Computed values

[r²SCAN ΔSCF on r²SCAN+rVV10 geometries] Ru(0001), with a quarter layer of O in hcp hollows (2×2), surface Ru atom (bonded to O and 9 Ru, and to N of the adsorbate; 1.1 Å below the adsorbate-free surface's top heavy atom; one of 2 alike) beside intact adsorbed benzotriazole, coverage 0.99 per nm² (remark: its lab check passed, but had no case like this): Ru 3d5/2 binding energy (referenced to the Fermi level, calibrated to one measured line) = 280.07 eV, Ru 3d5/2 BE shift from the substrate signal = 0.08 eV, initial-state contribution to the Ru 3d5/2 core-level shift relative to the substrate peak = 0.15 eV, final-state contribution to the Ru 3d5/2 core-level shift relative to the substrate peak = -0.07 eV
[r²SCAN-D4//ωB97X-D3(BJ)] gas-phase dissociative ionization e⁻ + Cu(acac)(CNMe) → Cu(CNMe)⁺ + acac + 2 e⁻, CNMe: methyl isocyanide, acac: acetylacetonato (remark: not checked against measurements): thermochemical onset at 0 K = 10.36 eV
[RPBE//r²SCAN+rVV10] otherwise hydrogen-terminated Si(001) 2x1 surface with rebonded SB-type steps, reaction SiCl2(g) → SiCl2* (addition to dangling bonds; the Si atom bridges the two sites) at two neighbouring rebonded atoms at a step's foot (bare Si and bare Si), 4.73 nm² surface cell (remark: not checked against measurements): E_rxn (product vs. separated reactants) = -2.46 eV
[rev-vdW-DF2] Ru_Si defect in the topmost plane of the Si-terminated (011) surface of IrSi, lattice parameters b < a < c (remark: this method missed its lab check on pure metals): Ru_Si defect formation energy with chemical potentials from solid Ru and solid Si = 2.95 eV